Task: estimate the r2SCAN+rVV10 result for SiCl4 adsorbed on methylated a-SiO$_2$ representing SiOCH, with surface densities of 2.8 nm⁻² for Si-CH$_3$ and 1.4 nm⁻² for OH (lateral cell area: 1.45 nm²) (remark: one patch of a glass that a learned potential made; the slab may have a lower form).
Answer: closest Cl···H contact, Cl of the molecule to H of the surface 2.40 Å and total Bader charge of the adsorbed molecule 0.02 e

Q: What does r2SCAN+rVV10 give for chlorotrimethylsilane adsorbed on a-Al$_2$O$_3$ (7.2 OH/nm²) (lateral cell area: 1.11 nm²) (remark: one patch of a glass that a learned potential made; the slab has a lower form)?
A: The closest Cl···H contact, Cl of the molecule to H of the surface is 2.29 Å and the total Bader charge of the adsorbed molecule is 0.01 e.